{"formula": "bare monoclinic-phase HfO2 (-111) substrate", "case": "surface Hf atom (bonded to 6 O, and to C of the adsorbate; 0.8 Å below the adsorbate-free surface's top heavy atom) beside intact adsorbed AlMe3, areal coverage of 0.76 per square nanometer", "xc": "HSE06 ΔSCF on r2SCAN+rVV10 geometries", "remark": "its lab check passed, but had no case like this; less sure for a transition metal in a compound", "Hf 4f7/2 chemical shift referenced to the substrate's own Hf 4f7/2 line [eV]": 0.04}